DFT results

We ran SevenNet-l3i5 (machine-learned potential) on In4GeBi2S (I-42m, No. 121) (remark: without LO-TO splitting) and found that its maximum zone-center phonon frequency (no LO-TO splitting) is 194 cm-1.